Calculated properties

Compound  Symmetry  System  Functional  Result
Pd2In3  P-3m1  (10-10) surface  r2SCAN+rVV10  surface energy σ 1.27 J/m²
Sr3Ga4O9  P-1  -  HSE06  calculated minimum direct band gap 4.73 eV; calculated E_g (with SOC) 4.68 eV; theoretical density 4.67 g/cm³; energy above the convex hull of competing phases -15 meV/atom